[r2SCAN+rVV10] amorphous Si3N4 with 4.3×10¹⁴ cm⁻² NH2 and 4.3×10¹⁴ cm⁻² NH, reaction N-H* + Ru(tmm)(CO)3 → N-Ru(CO)3(tmm·H)* (Ru(tmm)(CO)3 = tricarbonyl(trimethylenemethane)ruthenium) at a full inhibitor layer of pinacolborane (bound by HBpin + H* → BC6H12O2* + H2; 1.7 per nm²), A = 1.16 nm² per cell (remark: one patch of a glass that a learned potential made; the slab has a lower form): TS bond length of the reacting H–C pair = 2.16 Å, TS bond length of the reacting Ru–N pair = 2.85 Å, TS bond length of the reacting N–H pair = 1.02 Å, TS bond length of the reacting Ru–C pair = 3.24 Å
[r2SCAN+rVV10] amorphous SiO2 with 4.1 OH per nm², reaction O-H* + Ru(EtCp)2 → O-Ru(EtCp)* + EtCpH (Ru(EtCp)2 = bis(ethylcyclopentadienyl)ruthenium) at a full inhibitor layer of (tert-butyl)(dimethylamino)dimethylsilane (bound by SiMe2(tBu)(NMe2) + H* → SiC6H15* + C2H7N; 2.1 per nm²), less one molecule per cell,, 1.45 nm² cell (remark: an unconfirmed saddle; one patch of a glass that a learned potential made; the slab has a lower form): TS bond length of the reacting H–C pair = 1.12 Å, TS bond length of the reacting Ru–O pair = 3.00 Å, TS bond length of the reacting O–H pair = 2.27 Å, d(Ru–C)_TS, shortest of 5 reacting pairs = 2.17 Å, reacting Ru-C distance at the transition state, longest of 5 = 2.45 Å
[r2SCAN+rVV10] amorphous HfO2 with a surface F density of 6.7 nm⁻², reaction [C6H6N]H* + Ru(EtCp)2 → [C6H6N]Ru(EtCp)* + EtCpH (Ru(EtCp)2 = bis(ethylcyclopentadienyl)ruthenium) at a full inhibitor layer of aniline (bound by aniline → aniline*; 3.3 per nm²), less one molecule per cell,, A = 1.19 nm² per cell (remark: an unconfirmed saddle; one patch of a glass that a learned potential made; other bonds change too; the slab has a lower form): TS bond length of the reacting H–C pair = 1.36 Å, TS bond length of the reacting Ru–N pair = 2.15 Å, TS bond length of the reacting N–H pair = 1.35 Å, d(Ru–C)_TS, shortest of 5 reacting pairs = 2.12 Å, reacting Ru-C distance at the transition state, longest of 5 = 2.94 Å